DFT results

We ran DD-RSH-CAM on silicon at the oxygen position (Si_O) in tetragonal perovskite barium metatitanate (1b site, CN = 2 (Ti), d_avg = 2.05 Å) (remark: the perfect host is probably unstable at 0 K; this charge state isn't settled) and found that its distance between Si and its nearest neighbor O in the +6 charge state is 1.61 angstrom and its off-centre displacement of the Si atom at charge +6 is 1.66 angstrom.